DFT results

Crystal; Symmetry; Case; Functional; Mean density of states in a window of roughly ±0.2 eV centred on EF [states/eV per atom]
ZrHfSe₃Te; P3m1; -1.5% biaxial strain parallel to (0001); r2SCAN+D3(BJ); 0.163